Simulation summary

WC gives the (001) surface of Hf2PtGa2 (space group C2/m) (8.6 Å film) (remark: doubtful: it includes the strain energy of another functional's geometry) a surface energy σ of 1.91 J/m^2.

r²SCAN predicts that the point defect Ru_Ir (13-fold site) in Ti2Ir6B (space group P4/mmm) (site fraction 1/24) has an average DOS within approximately ±0.4 eV of the Fermi level of 0.344 states/eV per atom.

HSE gives a (010) slab of yttrium orthoaluminate (YAlO3) (film thickness ~11 Å, plane indexed on the ordered lattice, S replacing the outermost O atoms) a computed band gap of 3.09 eV.

MACE-MPA-0 (machine-learned potential) gives LaRuRhSiP (space group C2) a mean atomic volume of 17.2 Å^3/atom.

HSE gives La6PtZn5 (space group Cmmm) an average DOS within approximately ±0.4 eV of the Fermi level of 0.659 states/eV per atom.

HSE predicts that the (110) facet of rock-salt strontium sulfide (d_slab = 4.2 Å) has an ionization energy of 5.25 eV.

PET-OMat-S (machine-learned potential) predicts that the (010) facet of La2FeCoCGe2 (space group Cm) (d_slab = 10.1 Å) has a surface energy σ of 1.41 J/m^2.

MS0 gives Tl substituting for In (3-fold site) in In2S (space group R-3m) (1 in 16) (remark: doubtful: it includes the strain energy of another functional's geometry) an energy of substitution of 0.09 eV.

r2SCAN+SOC predicts that the point defect Hg_Au in Au3In4 (space group I-43d) (site fraction 1/12) has an average DOS within approximately ±0.4 eV of the Fermi level of 0.313 states/eV per atom.

HSE03 gives Pb4Sn2S2TeSe3 (space group Cm) (remark: doubtful: it includes the strain energy of another functional's geometry) a ΔH_mix relative to Pb2SnSTe2 (P3m1) and Pb2SnSSe2 (P3m1) of 9.007 meV/atom.

TM predicts that the point defect Hf_Sc in ScRhCu4 (space group F-43m) (site fraction 1/4) (remark: doubtful: the cell isn't fully relaxed) has an energy of substitution of -0.14 eV.

r²SCAN gives Ba2PdAg3Sb4 (space group P-4m2) a unit cell dimension a of 4.835 angstrom and a unit-cell parameter c of 11.37 angstrom.

GGA-PBEsol gives the point defect Sn_Ge in alpha-germanium telluride (site fraction 1/27) an energy of substitution of -0.25 eV.

GGA-PBEsol predicts that YRhP (space group I41md) has an average DOS within approximately ±0.4 eV of the Fermi level of 0.530 states/eV per atom.

r²SCAN predicts that Hf substituting for Ti (site 1 of 2) in D024 TiPd3 (space group P63/mmc) (1 in 12) has an energy of substitution of -0.77 eV.

WC predicts that Ru2PtAl3 (space group Cmmm) has an average DOS within approximately ±0.4 eV of the Fermi level of 0.366 states/eV per atom.

r²SCAN gives the neutral point defect V_In (site 4 of 5) in In7GaAs7Sb (space group Cm) (32-atom supercell, referenced to the pure elements) a defect formation enthalpy ΔHf of 3.48 eV.

GGA-PBEsol gives S substituting for O (next to 2 Al and 1 Pt) in PtAlO4 (space group I41md) (1 in 16) an energy of substitution of 3.20 eV.

HSE06+D3 predicts that Sn3S5Se (space group Cm) has a mean separation ⟨d⟩ between tin and its 6 closest neighbors of 2.581 angstrom.

HSE gives the (11-20) surface of Ga2Al3PAs4 (space group R3m) (6.0 Å film) a computed Eg^dir of 1.065 eV.

HSE gives the (010) facet of magnesium ditelluride (MgTe2) (space group Pnnm) (d_slab = 14.1 Å) an EA of 3.81 eV.

GGA-PBEsol gives the neutral point defect V_Ba in BaYIn2 (space group P4/mmm) (32-atom supercell, referenced to the pure elements) a defect formation enthalpy ΔHf of 1.86 eV.

HSE gives the point defect Bi_As (site 1 of 3) in B6PAs3Sb2 (space group P3m1) (site fraction 1/12) an energy of substitution of 2.28 eV.

HSE predicts that the (001) surface of Ba2NiO4 (space group I4/mmm) (6.4 Å film) (remark: doubtful: the average over energy may be far from the value at the Fermi level itself, and can even change the other way) has an average DOS within approximately ±0.2 eV of the Fermi level of 0.522 states/eV per atom.

LDA predicts that the (100) surface of Nb3Rh7 (space group C2/m) (6.9 Å film) has an average DOS within approximately ±0.2 eV of the Fermi level of 0.796 states/eV per atom.

r²SCAN gives the (100) facet of La3Fe2B2N3 (space group I4/mmm) (d_slab = 5.5 Å) a mean nearest-neighbour distance of 1.975 angstrom, a height difference between the highest and lowest nuclei in the film of 3.757 angstrom and a minimum interatomic distance of 1.365 angstrom.

GGA-PBEsol predicts that SrPt4Sb4P2 (space group Cc) has a ΔH_mix relative to SrPt4Sb6 (C2/c) and SrPt4P6 (C2/c) of 44.49 meV/atom.

GGA-PBEsol predicts that the (100) facet of RhPt2B (space group Pmmn) (d_slab = 8.3 Å) has a computed band gap of 0.00 eV.

LAK gives the (11-20) surface of KNaGe2As2 (space group P3m1) (3.8 Å film) an ionization energy of 3.30 eV.

HSE predicts that the (11-20) facet of RbMnVBr6 (space group P312) (d_slab = 10.0 Å) has a computed band gap of 2.22 eV.

r2SCAN+D3(BJ) predicts that the neutral point defect V_S (site 1 of 5) in Hf2Zr2TaS10 (space group P-3m1) (45-atom supercell, referenced to the pure elements) has a defect formation enthalpy ΔHf of 3.97 eV.

r2SCAN+rVV10 gives Cs2CuNiAs2 (space group P1) (remark: doubtful: it includes the strain energy of another functional's geometry) a ΔH_mix relative to CsCuAs (C2/m) and CsNiAs (C2/m) of 6.393 meV/atom.